First-principles data

Zr5Ir3 in P6122, (0001)-oriented surface | r2SCAN | work function φ 3.41 eV
CaCo2Ge2 in I4/mmm, (001)-oriented surface | r2SCAN | work function φ 1.92 eV
NbGeSb in P4/nmm, (001)-oriented surface | r2SCAN | work function φ 4.96 eV
Zr6RuO in P-1, (102)-oriented surface | r2SCAN | work function φ 3.56 eV
Mn5FeCo6 in Cmmm, (100) surface | r2SCAN | work function φ 4.44 eV
Ba5Sb3 in P63/mcm, (0001)-oriented surface | r2SCAN | work function φ 1.45 eV
ScHf3S6 in C2/m, (10-1) surface | r²SCAN+rVV10 | work function φ 3.99 eV
Sn4P3 (tetratin triphosphide) in R-3m, (0001)-oriented surface | PBEsol | work function φ 4.53 eV